Simulation summary

Within HSE06, the Ti$_{Hf}$–Al$_{Hf}$ complex in hafnium zirconate in #7 (polar orthorhombic phase, Hf and Zr in alternate (001) planes, charge 0, spin 1/2, about C1 symmetry, nucleus: Hf with 7 O at 2.05 to 2.30 Å, 3.61 Å from the atom with the most spin) (remark: a lower, rearranged state exists; the isotropic part lacks core polarization) is found to have a ¹⁷⁷Hf principal hyperfine coupling constant (smallest in magnitude) of -6.46 MHz, a ¹⁷⁷Hf principal hyperfine coupling constant (middle by magnitude) of -7.62 MHz and a ¹⁷⁷Hf principal hyperfine coupling constant (largest in magnitude) of -7.66 MHz.
Al on Si's site next to Hf on Si's site in α-quartz SiO2 in P3221 (charge 0, spin 1/2, about C1 symmetry, nucleus: Hf with 4 O at 1.90 to 2.01 Å, part of the defect, 2.01 Å from the atom with the most spin) was studied in HSE06 (remark: HSE06, which gave the structure, may spread the hole too far; the isotropic part lacks core polarization), where its ¹⁷⁷Hf principal hyperfine coupling constant (smallest in magnitude) equals -8.60 MHz, its ¹⁷⁷Hf principal hyperfine coupling constant (middle by magnitude) equals -24.1 MHz and its ¹⁷⁷Hf principal hyperfine coupling constant (largest in magnitude) equals -25.1 MHz.
The Y$_{Hf}$–Sr$_{Hf}$ complex in hafnium(IV) oxide in #29 (charge 0, spin 1/2, about C1 symmetry, nucleus: Hf with 7 O at 2.02 to 2.25 Å, 4.39 Å from the atom with the most spin) was studied in HSE06 (remark: a lower, rearranged state exists; the electron may be partly the host's own; the isotropic part lacks core polarization), where its ¹⁷⁷Hf principal hyperfine coupling constant (smallest in magnitude) equals 2.55 MHz, its ¹⁷⁷Hf principal hyperfine coupling constant (middle by magnitude) equals 2.70 MHz and its ¹⁷⁷Hf principal hyperfine coupling constant (largest in magnitude) equals 10.0 MHz.
Within HSE06, the Zr$_{Al}$–Hf$_{Al}$ complex in w-aluminium nitride (charge 0, spin 1, about Cs symmetry, nucleus: Hf with 5 N at 2.05 to 2.88 Å, part of the defect, 2.84 Å from the atom with the most spin) (remark: hardly checked against measurements for such a metal; the ground state is unsure; the orbital term is left out, and may be large; the isotropic part lacks core polarization) is found to have a ¹⁷⁷Hf principal hyperfine coupling constant (smallest in magnitude) of 4.09 MHz, a ¹⁷⁷Hf principal hyperfine coupling constant (middle by magnitude) of 19.1 MHz and a ¹⁷⁷Hf principal hyperfine coupling constant (largest in magnitude) of 23.1 MHz.